Simulation summary

At the PBE+D3(BJ) level, ordered W0.5Mo0.5SeTe (space group Pm) (+1.8% shear deformation between [100] and [010]) shows a mean nearest-neighbour distance of 2.610 angstrom, a d_min(Mo–first shell) of 2.514 angstrom and a longest Mo bond length in the first coordination shell of 2.867 angstrom. At the GGA-PBE level, Cs2NaLuCl6 (space group Fm-3m) (fixed Cs2NaLaCl6 cell) shows a mean nearest-neighbour distance of 2.923 angstrom and a ⟨d⟩ from the Lu site to its 6 NNs of 2.627 angstrom.